Simulation summary

compound & space group & case & method & result \\
\hline
LiH2I & P2_1/m, monoclinic & - & rev-vdW-DF2 & calculated smallest direct gap 4.805 eV \\
In2GaBAs4 & I-42m, tetragonal & - & r2SCAN & calculated smallest direct gap 0.288 eV \\
Ba2Al2O5 & Immm, orthorhombic & - & r2SCAN & calculated smallest direct gap 2.862 eV \\
Li2Ba2BiSb & Imma, orthorhombic & -2% biaxial strain parallel to (001) & HSE06 & calculated smallest direct gap 0.626 eV; energy relative to the unstrained cell 5.394 meV/atom; mean in-plane stress, positive in tension -1.287 GPa \\